When the barium copper tin germanide Ba₂Cu₄SnGe₃ (No. 21) is calculated with HISS, the electronic density of states near the Fermi level (within about 0.4 eV) is 0.407 states/eV per atom.
We ran DFT (PBEsol) on the Mg-Hf-Ir compound MgHfIr₂ (No. 123) and found that its Voigt–Reuss–Hill shear modulus is 97.07 GPa, its modulus of elasticity (Hill average) is 247.8 GPa, its stiffness matrix element C11 is 300.2 GPa, its stiffness matrix element C12 is 155.1 GPa, its stiffness matrix element C13 is 114.8 GPa and its stiffness matrix element C33 is 297.2 GPa.
We ran r2SCAN meta-GGA on the (001) surface of Ti2Ge (I4/mmm) (21.4 Å film) and found that its vacuum work function is 3.62 eV.
When Ga_Ge in lanthanum tantalum germanide LaTaGe (No. 129) (1 of 8 replaced) is calculated with rev-vdW-DF2, the electronic density of states near the Fermi level (within about 0.4 eV) is 0.810 states/eV per atom.
When FeAl3Si2 (Pbcn) is calculated with DFT (PBEsol), the electronic density of states near the Fermi level (within about 0.4 eV) is 0.264 states/eV per atom.
We ran BEEF-vdW on a neutral H vacancy (4-fold site) in FrNaH2 (P4/nmm) (32-atom cell, from the pure elements) (remark: doubtful: it includes the strain energy of another functional's geometry) and found that its defect formation energy is 1.01 eV.
When V_Al[0] in Mg-Pd-Al compound Mg₃Pd₄Al (No. 139) (32-atom simulation cell) is calculated with BEEF-vdW, the electronic density of states near the Fermi level (within about 0.4 eV) is 0.365 states/eV per atom.
When Pb_Al (next to 6 Al and 8 Ru) in Ru-Cu-Al compound Ru₃CuAl₄ (No. 47) (1 of 16 replaced) is calculated with r2SCAN meta-GGA, the lattice parameter along the a axis is 3.078 Å, the b-axis lattice constant is 4.169 Å, the length of lattice vector c is 8.396 Å, the ⟨dNN⟩ (dopant site, 14-fold coordination) is 2.833 Å and the atomic volume change ΔΩ/Ω0 is 2.375 %.
We ran HSE06 hybrid DFT on the (001) surface plane of Ni-Cu compound Ni₂Cu₁₃ (No. 2) (d_slab = 13.9 Å) and found that its computed bandgap energy is 0.00 eV.
We ran DFT (PBEsol) on the (101̄0) surface plane of vanadium tungsten germanide V₃W₃Ge₂ (No. 155) (d_slab = 5.9 Å) and found that its specific surface energy is 2.90 J m-2.
When Sr_Na in Na₂H₆PtO₆ (No. 147) (doped with 25% strontium) is calculated with PBEsol+SOC, the total spin magnetic moment of the cell is 0.988 Bohr magnetons, the maximum site-projected spin moment is 0.540 Bohr magnetons and the largest magnitude of the atomic orbital moment μL is 0.154 Bohr magnetons.
When the (100) surface plane of Nb-V-Mo compound Nb₈V₂Mo (No. 12) (d_slab = 22.6 Å) is calculated with HSE06 hybrid DFT, the electronic density of states near the Fermi level (within about 0.2 eV) is 1.013 states/eV per atom.
When a sheet of MgBi2Te4 (R-3m) (1 layer) is calculated with HSE06+D3, the computed bandgap energy is 1.61 eV.
When the barium indium germanide Ba₃In₄Ge₂ (No. 12) is calculated with DFT (PBEsol), the E_form is -0.50 eV per atom.
We ran DFT-LDA on the LaRhNiSnAs(100) surface (No. 129) (d_slab = 8.6 Å) and found that its vacuum work function is 4.25 eV.
We ran TM on the iron cobalt nitride FeCo₃N₄ (No. 215) and found that its mean atomic volume is 9.4 Å³/atom.
When the Ca-Ag-Cu compound Ca₂AgCu₂ (No. 15) is calculated with DFT (PBEsol), the electronic density of states near the Fermi level (within about 0.2 eV) is 0.442 states/eV per atom, the Voigt–Reuss–Hill shear modulus is 19.98 GPa, the modulus of elasticity (Hill average) is 53.45 GPa, the Poisson's ratio from the Hill-averaged bulk and shear moduli is 0.338, the polycrystalline longitudinal sound velocity is 4.001 km/s and the transverse sound velocity vt of the polycrystalline aggregate is 1.981 km/s.
We ran HSE06 hybrid DFT on a sheet of Ge₂Te₃ (No. 162) (number of layers: 2) (remark: doubtful) and found that its electronic density of states near the Fermi level (within about 0.2 eV) is 0.304 states/eV per atom.
We ran PET-MAD-S 1.6 (machine-learned potential) on the (110) surface plane of yttrium aluminum silicide YAlSi (No. 109) (d_slab = 4.3 Å) and found that its specific surface energy is 1.20 J m-2.
We ran vdW-DF-C09 on the titanium molybdenum nitride TiMo₅N₆ (No. 139) and found that its computed bandgap energy is 0.00 eV.
When a (110) film of LaPt (about 13 Å thick, with Sc for the outermost La) is calculated with r2SCAN meta-GGA, the electronic density of states near the Fermi level (within about 0.2 eV) is 0.560 states/eV per atom.
We ran DFT (PBEsol) on Te_As in Al₂PAs (No. 115) (doped with 25% tellurium) and found that its computed largest energy gap near the Fermi level is 1.027 eV and its computed energy of the lowest unoccupied state relative to the highest occupied state is 0.000 eV.
We ran HSE06 hybrid DFT on V_Ta[0] (15-fold site) in Ta-Cr compound Ta₄Cr₃ (No. 191) (28-atom simulation cell) and found that its electronic density of states near the Fermi level (within about 0.4 eV) is 0.613 states/eV per atom.
We ran HISS on Y₃Te₂Se (No. 139) and found that its electronic density of states near the Fermi level (within about 0.2 eV) is 0.416 states/eV per atom.
We ran PET-OMat-S (machine-learned potential) on Fe_Cu in Y-Ru-Cu-Zn compound Y₄RuCu₂Zn (No. 166) (1 of 8 replaced) and found that its substitutional energy is 0.93 eV.
When Ag₃SeF₂ (No. 71) is calculated with SevenNet-0 (machine-learned potential) (remark: doubtful: it relaxed to a cell whose proportions differ from the given one's by over 8%), the mean atomic volume is 17.3 Å³/atom.
We ran r2SCAN meta-GGA on the pyrite-type rhodium(IV) oxide(110) surface (d_slab = 3.4 Å) and found that its electronic density of states near the Fermi level (within about 0.2 eV) is 0.382 states/eV per atom.
When the (112̄0) surface plane of LaSF (lanthanum sulfofluoride) (No. 187) (d_slab = 12.3 Å) is calculated with vdW-DF-cx, the ionisation energy is 5.25 eV.
When the (110) surface plane of barium strontium telluride BaSrTe₂ (No. 123) (d_slab = 6.8 Å) is calculated with DFT-LDA, the electron affinity (EA) is 2.83 eV.
We ran HSE06 hybrid DFT on the silver mercury bismuth oxide AgHg₃BiO₆ (No. 167) and found that its computed bandgap energy is 1.29 eV.
When the Cd₃Hg₂Se₂Te₃(010) surface (No. 8) (d_slab = 4.5 Å) is calculated with r2SCAN meta-GGA, the specific surface energy is 0.19 J m-2.
When the (110) surface of Sc4SbBi3 (P2/c) (10.6 Å film) is calculated with r²SCAN+SOC, the specific surface energy is 0.81 J m-2.